DFT results

We ran r²SCAN on KYbMo2O8 in #60 and found that its magnitude of ms(Yb) with SOC is 0.88 Bohr magnetons and its spin contribution to the total magnetic moment with SOC is 0.92 μB per formula unit.